Calculated properties

With vdW-DF-cx, we obtain for tetragonal In2Nb5Ta (I4/mmm) (remark: doubtful: it includes the strain energy of another functional's geometry) an enthalpy of mixing ΔH_mix from the P4/mmm end members Ta3In and Nb3In of -6.814 meV/atom.